Calculated properties

formula; space group; system; functional; remark; threshold defect concentration (lowering the lattice thermal conductivity at 300 K by 10%) [cm⁻³]; threshold defect concentration (lowering the lattice thermal conductivity at 300 K by 50%) [cm⁻³]
4H-silicon carbide; P6_3mc; Cr(C) defect, 4H polytype, quasi-cubic C site, neutral charge state with 2 unpaired electrons, Cr relaxed off-site into an interstitial–vacancy-like pair, directionally averaged; PBEsol (partly with r2SCAN force constants) + T-matrix and Boltzmann transport; "the same calculation in r2SCAN missed its lab check; leaves out scattering by the defect's spin or reorientation; from a small supercell, whose images affect the defect strongly"; 1.9e+18; 3.5e+19